## MFM capacitor at V = 0 (film: Pca21 ZrO2 (001), both electrodes: TiN (111) with Ti termination), 8 cation planes thick, rock-salt TiN strained to fit the film, abrupt single-domain model, polarization counted from cubic fluorite, with 1 O removed for each outermost cation at its top interface, at the bottom electrode
r2SCAN+rVV10 results
remark: this method missed its lab check; a band edge is near the Fermi level in r2SCAN+rVV10, so carriers may spill into the film; includes any change in the interface's bonding
effective screening length of the electrodes: 0.062 Å